HSE06 gives a lead-for-indium substitution (Pb_{In}) (site 1 of 3) in ordered In0.375Ga0.5Al0.125Sb (Pm) (1 of 6 replaced) a theoretical HOMO-LUMO gap of 0.000 eV.